1. GaAs, Ga vacancy defect, charge -1, spin 1, about C3v symmetry, nucleus: Ga with 4 As at 2.43 to 2.48 Å, 4.58 Å from the atom with the most spin, mean of 3 alike: PBEsol on HSE06 geometries (remark: probably depends on the cell's size) net spin on the atom (in its Voronoi cell) 0.008 electrons
2. interstitial fluorine in an a-HfO2 stack contacted on both sides by TiN(001) electrodes, with an O excess of 5.2 nm⁻², 8.8 Å off the electrode's outermost plane at interface 1, located in a-HfO2, 8.6×10¹³ per cm²: LAK (remark: one site in one model; only one void was searched; not checked against measurements) formation energy at the electrode's Fermi level (against F2 molecules) -3.36 eV
3. short-circuited Mo(111)/Pca2_1-Hf0.5Zr0.5O2(001)/Mo(111) heterostructure, tFE = 8 cation layers, cation-ordered, Mo (bcc) strained to the FE, abrupt interfaces, single domain, P referenced to Fm-3m fluorite: PBEsol on r²SCAN+rVV10 geometries (remark: the same calculation in HSE06 missed its lab check; the electrode is strained by up to 6.3%; an electrode reconstructed) electron barrier (interface that the polarization points away from) 1.18 eV, electron barrier (interface that the polarization points toward) 1.89 eV, hole barrier (interface that the polarization points away from) 2.87 eV, hole barrier (interface that the polarization points toward) 2.16 eV
4. Si, Cl interstitial defect, q = +1: DFT (r2SCAN) (remark: rough, as an atom is too loosely held to be harmonic) on-site force constant of Cl (softest direction) 0.9 eV/Å², on-site force constant of Cl (intermediate direction) 7.0 eV/Å², on-site force constant of Cl (stiffest direction) 21.7 eV/Å²
5. amorphous In-Ga oxide (In:Ga = 1:1), O atom (bonded to 2 In and 1 Ga; 3.41 Å from the defect) at interstitial H (charge -1; as a hydroxyl; nearest metals Ga at 2.3 Å, In at 2.5 Å, In at 2.8 Å, In at 3.1 Å and In at 3.4 Å): DFT (r2SCAN) (remark: not checked against measurements; a learned potential made the glass; metals trap two of the electrons, and in HSE06 such forms are almost never as stable as charge +1; includes a lasting rearrangement of the glass; without the cell's charged background, about 0.2 eV higher per unit of positive charge; with the core hole its sign may differ) initial-state O 1s binding-energy shift (relative to its element's mean in the defect-free film) -0.38 eV, initial-state O 1s binding-energy shift (relative to the same atom without the defect) -0.14 eV
6. hydroxylated anatase TiO2(001), with 4.7 terminal OH per nm², O atom (in C2F3O2; bonded to C, and to Ti of the surface) of the adsorbed product of the step OH* + CF3COOH → O2CCF3* + H2O, coverage 0.78 per nm²: HSE06 ΔSCF on r²SCAN+rVV10 geometries (remark: its lab check passed, but had no case like this; the real surface's full reconstruction is left out; the product may have lower forms) core-level O 1s binding energy (from the vacuum level of the adsorbate-free surface, calibrated to one measured line) 537.78 eV, core-level O 1s binding-energy shift (relative to the substrate's own line) 2.02 eV
7. lithium–silver neutral-atom pair in isolation, head-on impact, CM-frame energies, lowest electronic state obtained: scalar-relativistic ωB97M-V (remark: not checked against measurements) distance of closest approach (at 1000 eV) 0.3255 Å, distance of closest approach (at 3000 eV) 0.1928 Å
8. amorphous In-Ga mixed oxide with a molar In-to-Ga ratio of 1:5, O atom (neighbours Ga at 1.81 Å (which has 4 O), Ga at 1.85 Å (4 O), Ga at 1.97 Å (5 O)), pristine, quenched model 1: HSE06 ΔSCF on r²SCAN geometries (remark: not checked against measurements; a learned potential made the glass) core-level O 1s binding-energy shift (relative to its element's mean in the defect-free film) 0.33 eV
9. OH-terminated SiO2(101) (α-cristobalite, single silanols, 4.9 OH nm⁻²), etch step (*O)Si(OH)3 + HF(g) → *OH + SiF(OH)3(g) (HF breaking the last Si-O back bond; once the site has reacted with 2 H2O), in-plane cell area of 1.63 nm²: r²SCAN+rVV10 (remark: not checked against measurements) adsorption energy before reaction (negative if bound) -0.74 eV, reaction energy (from the separated reactants to the separated products) 0.36 eV, reaction energy (from the separated reactants to the separated products, at the best site found) 0.24 eV, reaction energy (from the separated reactants to the adsorbed products, before desorption) -0.89 eV, desorption energy of the gaseous product 1.25 eV
10. α-Al2O3 (space group R-3c), As on O's site, charge -1, no free-carrier scattering, 1e20 defects/cm³: PBEsol (partly with r²SCAN force constants) + T-matrix and Boltzmann transport (remark: the same calculation in r2SCAN missed its lab check on dopants that give free carriers) mean phonon-defect scattering rate from the mass change alone (2 THz) 0.45 ns⁻¹, mean phonon-defect scattering rate from the mass change alone (3 THz) 3.2 ns⁻¹, mean phonon-defect scattering rate from the mass change alone (4 THz) 19 ns⁻¹, mean phonon-defect scattering rate from the mass change alone (6 THz) 120 ns⁻¹, mean phonon-defect scattering rate from the mass change alone (8 THz) 63 ns⁻¹, mean phonon-defect scattering rate from the mass change alone (12 THz) 31 ns⁻¹
11. antiparallel SnS2/ZrS2 heterobilayer with AbC AcB stacking (SnS2 on top), stacking order: bottom → top, anions: uppercase, in-plane lattices: strained to match: DFT-LDA (remark: not checked against measurements) interlayer spacing between the facing atomic planes 2.774 Å, electrostatic potential step (vacuum above minus below) 58.3 mV, interlayer shear mode of rigid layers 21.5 cm-1, interlayer breathing mode of rigid layers 40.9 cm-1
12. transition state of the gas-phase oxidative addition Ru(chd)(CO)2 + HCl → RuH(chd)Cl(CO)2, singlet path, step 1 of 2; chd: 1,3-cyclohexadiene: ωB97X-D3(BJ) magnitude of the imaginary frequency 372 cm-1, total Hirshfeld charge on the first reactant's atoms -0.12 e
13. gaseous PtBr4, name: platinum tetrabromide: PBE0-D3(BJ)//ωB97X-D3(BJ) (remark: not checked against measurements) anion vertical detachment energy 4.67 eV
14. ZrN (space group Fm-3m), free-standing 1.15 nm thick (100) film, 5 atomic layers: DFT (r2SCAN) (remark: this method missed its lab check on elements' work functions) work function 2.17 eV
15. Sc on Mo's site in free-standing monolayer 2H-MoSe2: rev-vdW-DF2 (remark: such values missed their lab check) transition level above valence band (+1/0) -0.18 eV, transition level below conduction band (+1/0) 1.67 eV, transition level relative to the vacuum level (+1/0) -5.71 eV, transition level above valence band (0/-1) 0.65 eV, transition level below conduction band (0/-1) 0.85 eV, transition level relative to the vacuum level (0/-1) -4.89 eV
16. an isolated pair of neutral Br and Rb atoms, lowest electronic state found, spin-unrestricted: scalar-relativistic r²SCAN expectation value of S² (2.2 Å apart) 0.00, expectation value of S² (2.4 Å apart) 0.00
17. Co(CH2CHCH)(CO)3 adsorbed on the Al/Co termination of CoAl(110): RPBE//rev-vdW-DF2 (remark: the same calculation in rev-vdW-DF2 missed its lab check; the program warned about an electronic state; some starts fell apart, so it may be short-lived) formation energy (against Co(s), CH4(g), H2O(g) and H2(g)) 8.27 eV
18. (2 -1 2)//(1 3 -4) asymmetric boundary (103°) in MnP-structured RhSi: DFT (r2SCAN) radius of the largest interstitial hole, to the nearest nucleus 2.22 Å
19. second transition state in the aqueous oxidation of the Ge-Si bond of GeH(SiH3)F-SiH3 (a cluster model of SiGe) by peracetic acid, 3 further explicit waters, etchant at 1 mol/L, multistep oxidation; at this point: Ge-O forms, Ge-Si breaks, O-O breaks and H transfer: B3LYP-D4/C-PCM Ge-Si distance (bond to the leaving group) 2.469 Å, magnitude of the imaginary frequency 439 cm-1, Ge-O distance (forming bond) 2.709 Å, angle between the forming bond and the bond to the leaving group 40 degrees
20. short-circuited Ta(111)/wurtzite Al0.67Sc0.33N(0001)/Ta(111) capacitor, 8 cation planes thick, ordered alloy with zigzag chains of the rarer cation, bcc Ta strained to fit the film, single domain: PBEsol with a finer k-mesh on r²SCAN+rVV10 geometries (remark: the same calculation in r2SCAN+rVV10 missed its lab check; the electrode is strained by up to 5.3%; an electrode reconstructed; an interface reacted; includes any change in the interface's bonding) change in the electron barrier on polarization switching (pointing away from the electrode minus toward it) 0.43 eV
21. single W atom adsorbed on a pseudomorphic Nb single layer on W(110): transition-state theory on r²SCAN+rVV10 (remark: not checked against measurements; functionals disagree on its spin; the added element's arrangement is assumed) rate per path of hopping in the easiest direction (25 °C) 71000 s⁻¹, rate per path of hopping in the easiest direction (100 °C) 2.1e+06 s⁻¹, rate per path of hopping in the easiest direction (250 °C) 9.9e+07 s⁻¹, rate per path of hopping in the easiest direction (400 °C) 8.4e+08 s⁻¹
22. the aqueous cleavage of the B-N bond of B(OH)2-NHBH2 (a cluster model of boron nitride) by water (helped by H3PO4), 3 further explicit waters, etchant at 1 mol/L, associative path: ωB97M-V/SMD//B3LYP-D4 (remark: this method missed its lab check) Gibbs energy barrier at 25 °C (largest rise from the reactants or any minimum reached first) 85.2 kJ/mol, log10 of the Eyring rate per bond in s⁻¹ (25 °C, 1 mol/L of etchant) -2.1, log10 of the second-order Eyring rate constant per bond in L mol⁻¹ s⁻¹ (25 °C, dilute limit) -2.1
23. Ir(cyclo[CCH2CH2CHCHCH2CH2CH])(acac) adsorbed on Ir(111), acac: acetylacetonate: optB88-vdW//rev-vdW-DF2 (remark: the same calculation in rev-vdW-DF2 missed its lab check) formation energy (against Ir(s), CH4(g), H2O(g) and H2(g)) 10.94 eV
24. gas-phase dissociative ionization e⁻ + V(NEtMe)3 → V(NEtMe)2 + NEtMe⁺ (rearranged) + 2 e⁻: ωB97M-V//ωB97X-D3(BJ) (remark: not checked against measurements) thermochemical threshold energy at 0 K 8.18 eV
25. gas-phase reaction Ca(dmap)2 → Ca(dmap) + dmap, dmap: 1-dimethylamino-2-propoxo: ωB97M-V//PBE0-D3(BJ) (remark: not checked against measurements) bond dissociation enthalpy at 298 K 466.9 kJ/mol, Gibbs energy of reaction at 298 K and 1 bar 409 kJ/mol, Gibbs energy of reaction at 500 K and 1 bar 366 kJ/mol, Gibbs energy of reaction at 700 K and 1 bar 323 kJ/mol
26. bare Ru(0001), reaction [C5H6O2]H* + Hf(NMe2)4 → [C5H6O2]Hf(NMe2)3* + HNMe2 (Hf(NMe2)4 = tetrakis(dimethylamido)hafnium) at a full inhibitor layer of acetylacetone (enol) (bound by Hacac → C5H7O2* + ½ H2; 2.5 per nm²), less one molecule per cell,, 1.57 nm² cell, gas at 10 Pa: transition-state theory on rev-vdW-DF2//r²SCAN+rVV10 (remark: not checked against measurements; a higher saddle may lie on the way; an unconfirmed saddle; with estimated vibrations) Arrhenius activation energy of the reaction from the adsorbed state (250 °C) 0.08 eV, log10 of the rate constant of the reaction from the adsorbed state in s⁻¹ (250 °C) 7.8, log10 of the reverse rate constant in s⁻¹ (250 °C) 4.4, log10 of the reaction probability per collision (250 °C) -4.5
27. zircon-type HfSiO4, Si vacancy defect, total magnetic moment 2 μB for q = -2 and 1 μB for q = -3: HISS (remark: one charge is never the lowest (negative U); the spin is unsure; such values missed their lab check) emission width at 0 K (electron capture at charge -2) 0.58 eV, emission width at 0 K (hole capture at charge -3) 0.57 eV
28. one W atom on free-standing monolayer 1T-PtS2 with one S vacancy in the upper face: rev-vdW-DF2 on r²SCAN+rVV10 geometries (remark: the same calculation in r2SCAN+rVV10 missed its lab check; a lower state that displaces an atom of the sheet isn't counted) binding energy (at its deepest site, against the free atom, positive if bound) 6.23 eV
29. the gas-phase dissociation InH2(NH2)⁻ → InH(NH2) + H⁻: ωB97M-V//ωB97X-D3(BJ) (remark: not checked against measurements) dissociation energy at 0 K 2.63 eV
30. Mo–ligand bond cleavage in Mo((CH3)3CN)(N(CH3)2)* yielding Mo(N(CH3)2)* + (CH3)3CN* on Mo(321): RPBE//rev-vdW-DF2 (remark: this method puts whole depositions too far uphill; a ligand is bound by another atom than usual) reaction energy (each species adsorbed separately) -0.18 eV
31. bare Ru(0001) versus amorphous Si3N4 with surface densities of 4.3 nm⁻² NH2 and 4.3 nm⁻² NH, initial uptake of bis(ethylcyclopentadienyl)ruthenium after the inhibitor 2,2,6,6-tetramethyl-3,5-heptanedione (enol) (100 Pa; a layer with a one-molecule gap in each cell wherever it stays), gas-phase precursor at a pressure of 10 Pa: transition-state theory on rev-vdW-DF2//r²SCAN+rVV10 (no better than guessing on published processes) (remark: this method missed its lab check on sticking probabilities; first steps on ideal surfaces, not a film's selectivity; one patch of a glass that a learned potential made; the slab has a lower form; this approach missed its lab check on selectivity; uptake on Ru(0001) is rough; uptake on Si3N4 is rough) log10 of the uptake rate on Ru(0001) over that on Si3N4 (150 °C) 23.4, log10 of the uptake rate on Ru(0001) over that on Si3N4 (250 °C) 19.0, log10 of the uptake rate on Ru(0001) over that on Si3N4 (350 °C) 15.9
32. sodium–magnesium neutral-atom pair in isolation, lowest-energy state found, with respect to the isolated atoms: scalar-relativistic Hartree-Fock (remark: not checked against measurements) interaction energy (0.35 Å apart) 909.7 eV, interaction energy (0.4 Å apart) 647.5 eV, interaction energy (0.45 Å apart) 477.3 eV, interaction energy (0.5 Å apart) 364.5 eV, interaction energy (0.6 Å apart) 235.9 eV, interaction energy (0.7 Å apart) 159.3 eV